First-principles data

Crystal & Symmetry & Case & Theory & Remark & Result \\
\hline
Si & Fd$\bar{3}$m, No. 227 & Si primary knock-on atom (PKA), bonded to 4 Si, 144-atom cell at 0 K, kicked about 3° off [211], 22° from pointing at a bonded neighbour, on a line that passes 0.9 Å from the Si atom 2.2 Å ahead, one trajectory after a recoil of 15.7 eV & r²SCAN molecular dynamics & - & recoil atom kinetic energy after 37.19 fs 0.92 eV; recoil atom kinetic energy after 55.62 fs 0.74 eV; recoil atom kinetic energy after 83.08 fs 0.53 eV \\
Mn at the Σ11 (113)[1$\bar{1}$0] STGB in bcc Mo & - & one solute atom per 0.99 nm² & r2SCAN meta-GGA & only its sign was checked against measurements & change in Griffith work of interfacial separation per solute atom (Rice-Wang, negative if embrittling), solute at the energetically preferred site on either fracture surface -0.33 eV; ΔW$_{sep}$ (solute at its lowest-energy fracture-surface site) -0.05 J/m^2 \\
process O$_2$CH(g) + e⁻ → CO$_2$(g) + H⁺(g) + 2e⁻ & - & parent molecule: the neutral radical of the formato ligand & PBE0-D3(BJ)//ωB97X-D3(BJ) & not checked against measurements & thermodynamic threshold energy at 0 K 13.19 eV \\
low-density non-crystalline InGaZnO$_4$ (mass density 5.24 g/cm³) & - & O atom (bonded to 2 Ga and 1 Zn; 3.14 Å from the defect) at an O vacancy holding one H (charge -1; as H on metal; the missing O was bonded to 2 In, 1 Ga and 1 Zn; nearest metals Zn at 1.8 Å, Ga at 1.9 Å, In at 2.0 Å, In at 2.6 Å and In at 3.8 Å) & r2SCAN meta-GGA & not checked against measurements; a learned potential made the glass; it may ionize in a larger cell; metals trap two of the electrons, and in HSE06 such forms are almost never as stable as charge +1; without the cell's charged background, about 0.2 eV higher per unit of positive charge; with the core hole its sign may differ & initial-state ΔBE(O 1s) vs. the O mean in the defect-free film -0.01 eV; O 1s binding energy shift without final-state effects, relative to the same atom in the absence of the defect -0.19 eV \\
vacancy-compensated Al-doped HfO$_2$ (monoclinic, P21/c) with 6.25% Al on cation sites and 1.56% vacancies on O sites & - & clamped to the polar phase's (111) plane at +1% biaxial strain, in its own lowest orientation, one quasi-random Hf30Al2O63 cell & r²SCAN+rVV10 & the monoclinic phase is strongly distorted & ECN(Al) 4.7; mean bond length around Al 1.879 Å; ECN(Hf) 6.0; mean bond length around Hf 2.105 Å; ECN(O) 3.0; mean bond length around O 2.090 Å \\
monoclinic HfO2 & P21/c & Re on Hf's site, net spin 1 μB at charge +2 and 2 μB at charge +1 & HISS & this method missed its lab check & (+2/+1) thermodynamic transition level above the valence band edge 2.10 eV; (+2/+1) thermodynamic transition level below the conduction band edge 4.47 eV \\
zinc-blende GeSi & F-43m & Mn on Ge's site & r2SCAN meta-GGA & - & no. of unpaired e⁻ (charge +1) 2; no. of unpaired e⁻ (charge 0) 3; no. of unpaired e⁻ (charge -1) 4; no. of unpaired e⁻ (charge -2) 5; local magnetic moment on the Mn atom in charge state +1, within its PAW sphere 3.20 μB; local magnetic moment on the Mn atom in charge state 0, within its PAW sphere 3.42 μB \\
gas-phase dissociative ionization e⁻ + Ti(C5Me5)(OMe)3 → Ti(C5Me5)(OMe)2 + OCH3⁺ (rearranged) + 2 e⁻ & - & - & ωB97M-V//ωB97X-D3(BJ) & not checked against measurements & thermodynamic threshold energy at 0 K 10.68 eV \\
a Si dangling bond (backed by two Si and one O) with added H near the interface of HfO2/SiO2 on Si(001) (model 2) & - & 0.6 Å into the Si from interface 4, the lower (001) face of Si against SiO2 & HSE06 hybrid DFT & one site in one model; shallow levels aren't counted; a lower structure may be missing & equilibrium charge state for any Fermi level position in the Si gap 0.00 e \\
bare Cu(111) & - & surface Cu atom (bonded to 9 Cu, and to N of the adsorbate; 0.1 Å above the adsorbate-free surface's top heavy atom; one of 2 alike) beside intact adsorbed NF2, coverage 1.14 per nm² & r²SCAN ΔSCF on r²SCAN+rVV10 geometries & its lab check passed, but had no case like this & Cu 2p3/2 binding energy (referenced to the Fermi level, calibrated to one measured line) 932.67 eV; Cu 2p3/2 CLS relative to the substrate component -0.13 eV; Cu 2p3/2 CLS in the initial-state approximation, relative to the substrate peak 0.03 eV; relaxation contribution to the Cu 2p3/2 chemical shift with respect to the substrate peak -0.16 eV \\
h-BN & P6$_3$/mmc, No. 194 & substitutional C on the B site (C$_\text{B}$), at the measured lattice, charge 0, spin 1/2, about C3v symmetry, nucleus: B with 3 N at 1.44 to 1.45 Å, 4.33 Å from the atom with the most spin, mean of 3 alike & HSE06 hybrid DFT & in a test radical the isotropic part was over 25% off the all-electron value & isotropic hyperfine parameter a for ¹¹B 0.70 MHz; dipolar hyperfine coupling T of ¹¹B (A∥ = a$_{iso}$ + 2T) -0.38 MHz \\
a vacancy of N at the 180° domain wall on (11-20) in wurtzite AlN & - & the armchair inversion boundary, charge +3, one defect per 107 Å² of wall, wall moving held flat & r²SCAN on r²SCAN+rVV10 geometries & not checked against measurements & barrier to domain-wall motion in the defect-free reference, same wall area 2.048 eV \\
α-cristobalite SiO$_2$(101) slab with single (Q3) silanols at a coverage of 4.9 nm⁻² & - & C atom (in C13H17HfO; bonded to 3 C and Hf; one of 2 alike) of the adsorbed product of the step O-H* + Hf(MeCp)2Me(OMe) → O-Hf(MeCp)2(OMe)* + CH4, coverage 0.61 per nm² & r²SCAN on r²SCAN+rVV10 geometries & the product may have lower forms & ground-state Bader charge of C -0.08 e; Bader charge on core-ionised C, counting the hole's positive charge -1.24 e; adsorbate's uptake of Bader electrons in response to core ionisation (overstates the charge transfer) 0.09; max–min spread in initial-state C 1s chemical shifts among like atoms 0.14 eV \\
phosphosilicate glass with one P to eight Si (modelled as Si32P4O74) & - & reaction Si-O + HF → Si-F + H-O of one molecule with one Si-O bond, at one 1.6 Å bond picked as typical, with the attacked Si bonded to 4 O, and the leaving O to 2 Si at an angle of 156° to the bond & rev-vdW-DF2 on r²SCAN+rVV10 geometries & the same calculation in r2SCAN+rVV10 missed its lab check on reaction energies; the glass is a bond-switching model & overall reaction energy from the free gas molecule and guest-free glass to the product (negative if downhill) 0.17 eV \\
beta-Si$_3$N$_4$ & - & Au interstitial (Au$_\text{i}$), in its lowest form at each charge & DD-r²SCAN & the supercell may bias an open shell's anisotropy; not checked against measurements & rate of change of formation energy with (001) in-plane biaxial tensile strain at charge 0 -201 meV/%; strain derivative of the defect formation energy under uniaxial tension along [100], charge state 0 -58 meV/% \\
amorphous In-Ga-Zn-O (In:Ga:Zn = 4:2:3) & - & 13 non-hydroxyl O atoms (those within 4 Å of the defect) at interstitial H (charge -1; as a hydroxyl; nearest metals Zn at 2.4 Å, Zn at 2.6 Å, Ga at 2.7 Å, In at 2.8 Å and In at 2.8 Å) & r2SCAN meta-GGA & not checked against measurements; a learned potential made the glass; metals trap two of the electrons, and in HSE06 such forms are almost never as stable as charge +1; without the cell's charged background, about 0.2 eV higher per unit of positive charge & mean O 1s binding energy shift in the initial-state approximation, relative to the same atoms without the defect -0.19 eV \\
greenockite (CdS) & - & substitutional La on the Cd site (La$_\text{Cd}$) & DD-RSH-CAM & - & d$_{NN}$(La–S) at q = +1 2.72 Å; off-centre displacement of the La atom at charge +1 0.49 Å \\
gaseous Li(acnac) & - & acnac: 4-methylamino-3-penten-2-onato & PBE0-D3(BJ) & - & electric dipole moment 2.73 D; highest occupied molecular orbital (HOMO) energy -5.41 eV; calculated HOMO/LUMO gap, ΔE$_H$-L 4.97 eV; zero-point correction 404.5 kJ/mol; standard molar entropy at 298 K 403 J/(mol K); strongest infrared absorption peak, harmonic wavenumber 1565 cm⁻¹ \\
amorphous In-Ga-Zn-O (In:Ga:Zn = 4:1:1) & - & O atom (bonded to 4 In; 3.15 Å from the defect) at an O vacancy (charge 0; the missing O was bonded to 2 In, 1 Ga and 1 Zn; nearest metals Ga at 1.3 Å, In at 2.0 Å, In at 2.4 Å, Zn at 2.5 Å and In at 3.5 Å) & LAK on r²SCAN geometries & such values missed their lab check; a learned potential made the glass & C_Q(¹⁷O) -2.28 MHz \\
one As atom filling a single Ni vacancy 0.5 Å beneath the Ni/Si-terminated (111) facet of NiSi & - & axes b < a < c, As relaxes off the site & rev-vdW-DF2 & this method missed its lab check on pure metals; reference state: metastable, as a structure with a displaced host atom lies over 1 eV lower & E$_{seg}$ (vs. equivalent site 4.0 Å deep, negative when this site is preferred) -2.56 eV \\
amorphous In-Zn-O with In:Zn = 1:1 & - & H atom (of a hydroxyl; nearest O at 0.993 and 1.68 Å; its O has In at 2.15 Å (which has 6 O), In at 2.18 Å (6 O), In at 2.54 Å (6 O)) at interstitial H (charge +1; as a hydroxyl; nearest metals In at 2.6 Å, Zn at 2.6 Å, In at 2.7 Å, In at 2.9 Å and In at 3.0 Å) & HSE06 on r²SCAN geometries & such values missed their lab check, which had only other elements; a learned potential made the glass; includes a lasting rearrangement of the glass & ²H C_Q 0.208 MHz; quadrupolar asymmetry 0.05 \\
first intermediate in the aqueous cleavage of the Ge-O bond of Ge(OH)2F-OSiH3 (a cluster model of SiGe's oxide) by HCl & - & 3 further explicit waters, etchant at 1 mol/L, its parts already together, associative path; at this point: adduct & B3LYP-D4/C-PCM & - & Ge-O bond distance (bond to the leaving group) 1.777 Å; new Ge–Cl bond length 2.378 Å; angle between the newly formed bond and the leaving-group bond 93 deg \\
the reaction Ru(PhEt)(chd)* + O* → Ru(cyclo[CH2CHCHCHCHCH])(PhEt)* + OH* on Ru(10-15) & - & PhEt: ethylbenzene, chd: 1,3-cyclohexadiene & r²SCAN+rVV10//rev-vdW-DF2 & the same calculation in rev-vdW-DF2 missed its lab check; a bond is so stretched that an adsorbate may be little more than its pieces; the barrier may be far too high, as the path may not begin at the reactant's lowest pose & activation energy relative to the separately adsorbed reactants 1.54 eV \\
atomic I adsorbed on Si-terminated C54-TiSi2(111) precovered with 15.4 Si per nm² & - & 1.36 nm² cell & optB88-vdW//rev-vdW-DF2 & the same calculation in rev-vdW-DF2 missed its lab check on clean surfaces; the surface itself rearranges; the layer rearranges into a lower form than its reference; the layer is metastable & adsorption energy ΔE$_{ads}$ (exothermic negative) -2.84 eV; adsorption energy difference from the bare surface (positive if weaker) -0.40 eV \\